## interstitial O near the interface of amorphous HfO2 on amorphous In2O3, 1.0 Å into the amorphous In2O3 from interface 1, bonded to 1 Hf + 2 In at charge +2, bonded to 2 Hf + 2 In at charge -2
DFT (r2SCAN) results
remark: one site in one model; shallow levels aren't counted; the defect moves or rebonds away from this site; its depth differs with its charge
stable charge state at the VBM of amorphous In2O3: 2 e
q(EF = E_CBM), a-In2O3: -2 e